Simulation summary

formula; case; method; mean bond length from Bi to the ligand's alcohol O [Å]; ⟨r(Bi–O_carboxyl)⟩ [Å]; average bismuth–water bond length [Å]; number of H-bonds donated by the solute to the outer waters; count of accepted hydrogen bonds from outer-sphere water
aqueous [Bi(C6H5O7)(H2O)4] complex; "capped trigonal prismatic, singlet, ligand bound by 1 alcohol O and 2 carboxyl O, protonated at carboxyl O; ligand, in any protonation state: citrate"; B3LYP-D4/C-PCM with 12 explicit outer waters; 2.268; 2.337; 2.596; 8; 9